Sc2TaNbSi4O16 in P-4m2, tetragonal by HSE06 hybrid DFT → computed band gap with SOC 4.49 eV
Pb4Zr3TiO12 in Pm, monoclinic by HSE06 hybrid DFT → computed band gap with SOC 3.65 eV, crystallographic density D_x 7.88 g/cm³, energy relative to competing phases 39 meV per atom
In8Ga16AsN23 in Pm, monoclinic by HSE06 hybrid DFT → computed band gap with SOC 1.70 eV, crystallographic density D_x 6.50 g/cm³, energy relative to competing phases 93 meV per atom
SnGe3(SeO3)8 in P-1, triclinic by HSE06 hybrid DFT → computed band gap with SOC 5.77 eV
Mg30HgZnSe32 in Pm-3m, cubic by HSE06 hybrid DFT → computed band gap with SOC 1.64 eV
Li18Zr9AsN17 in P3m1, trigonal by HSE06 hybrid DFT → computed band gap with SOC 2.23 eV
Hf3GeSi2O12 in C2/c, monoclinic by HSE06 hybrid DFT → computed band gap with SOC 6.48 eV
Ga23Sn2As11P12 in P3m1, trigonal by HSE06 hybrid DFT → computed band gap with SOC 0.15 eV, crystallographic density D_x 4.75 g/cm³, energy relative to competing phases 59 meV per atom
Pt31GeS32 in Amm2, orthorhombic by r²SCANh → computed band gap with SOC 1.01 eV, crystallographic density D_x 9.96 g/cm³, energy relative to competing phases 16 meV per atom
Pr7BiO8I8 in P4mm, tetragonal by HSE06 hybrid DFT (remark: 4f levels left out) → computed band gap with SOC 3.66 eV
Cs5YBi4Te10 in C2/m, monoclinic by HSE06 hybrid DFT → computed band gap with SOC 1.08 eV
Ba7SrPb6Ti2O24 in R3 by HSE06 hybrid DFT → computed band gap with SOC 1.89 eV, crystallographic density D_x 7.85 g/cm³, energy relative to competing phases 28 meV per atom
Bi16Ti14RuWO56 in C2, monoclinic by HSE06 hybrid DFT → computed band gap with SOC 1.15 eV
Ag20Ge10OS20 in P-1 by HSE06 hybrid DFT → computed band gap with SOC 1.46 eV, crystallographic density D_x 5.13 g/cm³, energy relative to competing phases 12 meV per atom
RuBe8Ge7P16 in P-4, tetragonal by r²SCANh → computed band gap with SOC 1.11 eV, crystallographic density D_x 3.53 g/cm³, energy relative to competing phases 60 meV per atom
Zn15PdTe15 in Pmn21 by r²SCANh → computed band gap with SOC 1.57 eV, crystallographic density D_x 5.74 g/cm³, energy relative to competing phases 36 meV per atom
Ag16BiAl7B8Se32 in P-4, tetragonal by HSEsol → computed band gap with SOC 1.56 eV, crystallographic density D_x 5.70 g/cm³, energy relative to competing phases 34 meV per atom
Y2Bi12SnRuO24 in R-3, rhombohedral by HSE06 hybrid DFT → computed band gap with SOC 1.88 eV
Li2ZnZr2N4 in Pm, monoclinic by HSE06 hybrid DFT → computed band gap with SOC 2.58 eV, energy relative to competing phases 34 meV per atom
Ag31SbO16N16S8 in P1, triclinic by r²SCANh → computed band gap with SOC 1.27 eV, crystallographic density D_x 6.42 g/cm³, energy relative to competing phases 428 meV per atom
Lu17Ga18ZrO53N in P3m1, trigonal by HSE06 hybrid DFT → computed band gap with SOC 3.44 eV
Sc23TaTe12S24 in Pmm2, orthorhombic by HSEsol → computed band gap with SOC 0.50 eV, crystallographic density D_x 4.03 g/cm³, energy relative to competing phases 60 meV per atom
PbMg4Zn14Sn3Te2O32 in C2, monoclinic by HSE06 hybrid DFT → computed band gap with SOC 3.04 eV, crystallographic density D_x 6.07 g/cm³
Gd16CoSi7O40 in P1, triclinic by HSE06 hybrid DFT → computed band gap with SOC 3.01 eV
TlCuMg24Cd6S32 in P-43m, cubic by r²SCANh → computed band gap with SOC 1.26 eV, crystallographic density D_x 2.87 g/cm³, energy relative to competing phases 38 meV per atom
Ca36SnN12Te17 in C2, monoclinic by r2SCAN meta-GGA → computed band gap with SOC 0.43 eV
Zn3Mn2Ta6O20 in P1, triclinic by r²SCAN+U → computed band gap with SOC 2.09 eV
Na15CuMo8O32 in R-3m, rhombohedral by HSE06 hybrid DFT → computed band gap with SOC 3.15 eV